Simulation summary

PBEsol gives Ca3STe2 (P-3m1, #164) a bulk modulus B of 46 GPa. MACE-MPA-0 (machine-learned potential) predicts that Cl6K3Sc (R-3, #148) has a bulk modulus B of 16 GPa. PBEsol predicts that Cd3HgS3Te (P3m1) has a bulk modulus B of 54 GPa. MACE-MPA-0 (machine-learned potential) gives NiO6SSr (P312, #149) a bulk modulus B of 102 GPa. PBEsol predicts that CoRuSc2 (P4/mmm, #123) has a bulk modulus B of 144 GPa. LDA predicts that As3B3GaSb (P3m1, #156) has a bulk modulus B of 111 GPa. PBEsol gives CsLaSe2 (R-3m, #166) a bulk modulus B of 35 GPa. PET-OMAD-S (machine-learned potential) gives Cd4HgSeTe4 (Imm2) a bulk modulus B of 41 GPa. PBEsol gives SrAlF6 (Fm-3m) a bulk modulus B of 51 GPa. PET-OMat-S (machine-learned potential) gives TaW2NbP4 (P-6m2) a bulk modulus B of 207 GPa. PET-MAD-S 1.6 (machine-learned potential) predicts that Ag6NbS8Ta (P-4m2, #115) has a bulk modulus B of 22 GPa. HSE06 gives CrHf2In (P4/mmm, #123) a bulk modulus B of 126 GPa. PBEsol gives LaLi2LuTe4 (P2/m, #10) a bulk modulus B of 35 GPa. PBEsol predicts that LaZnSi (I-4m2) has a bulk modulus B of 83 GPa. PET-MAD-S 1.6 (machine-learned potential) gives Ca4N4SSe (C2, #5) a bulk modulus B of 54 GPa. PBEsol predicts that CGe3Si3Sn (Pmm2, #25) has a bulk modulus B of 88 GPa.